First-principles data

| Crystal | Case | Theory | Remark | Electronic reaction energy [eV] | Reaction free energy with each gas at 1 bar (200 °C) [eV] | Reaction free energy with each gas at 1 bar (300 °C) [eV] | Reaction free energy with each gas at 1 bar (400 °C) [eV] |
|---|---|---|---|---|---|---|---|
| reaction Mo((CH3)3CN)2(N(CH3)2)2(g) + 2 SiH4(g) → MoSi2(s) + 2 CH3C(CH2)CH3(g) + 2 CH3NCH2(g) + 6 H2(g) + N2(g) | - | RPBE//rev-vdW-DF2 | this method missed its lab check, putting depositions too far uphill | 1.22 | -4.77 | -5.84 | -6.92 |
| W(CH<sub>3</sub>)<sub>6</sub>/O<sub>3</sub> process for W, W(CH<sub>3</sub>)<sub>6</sub>(g) + 12 O<sub>3</sub>(g) → W(s) + 6 CO<sub>2</sub>(g) + 9 H<sub>2</sub>(g) + 12 O<sub>2</sub>(g) | - | RPBE//rev-vdW-DF2 | this method missed its lab check, putting depositions too far uphill | -41.78 | -51.50 | -53.27 | -55.02 |
| reaction Ir(CH2CHCHCH2)Cp(g) + 2/11 (CH3)3CNH2(g) → Ir(s) + CpH(g) + 25/22 CH2CHCHCH2(g) + 2/11 HCN(g) | - | rev-vdW-DF2 | this method missed its lab check, putting depositions too far uphill | 0.13 | -0.97 | -1.18 | -1.39 |
| reaction Ru(acac)2(CO)2(g) → Ru(s) + 3 C2H4(g) + 6 CO(g) + H2(g) | acac: acetylacetonate | r²SCAN+rVV10//rev-vdW-DF2 | this method missed its lab check, putting depositions too far uphill | 10.07 | 2.60 | 1.22 | -0.14 |
| the reaction Mo(N(CH3)2)4(g) + 16 H2O(g) → Mo(s) + 8 CO2(g) + 28 H2(g) + 2 N2(g) | - | r²SCAN+rVV10//rev-vdW-DF2 | this method missed its lab check, putting depositions too far uphill | 12.34 | -4.30 | -6.67 | -9.12 |
| reaction Cu(hfac)2(g) + CH3CH2OH(g) → Cu(s) + 2 Hhfac(g) + CH3CHO(g) | Hhfac: hexafluoroacetylacetone (enol), hfac: hexafluoroacetylacetonate | rev-vdW-DF2 | this method missed its lab check, putting depositions too far uphill | -0.17 | -1.21 | -1.40 | -1.59 |